Computed values

| Formula | Space group | Functional | Remark | Maximum atomic magnetic moment μ_max [Bohr magnetons] | Magnetization [T] | Energy advantage of parallel spin alignment over the best alternative arrangement [meV per magnetic atom] |
|---|---|---|---|---|---|---|
| GeIrF8 | C2/c, No. 15 | r2SCAN+rVV10 | the magnetic order is undecided | 0.43 | 0.00 | -1 |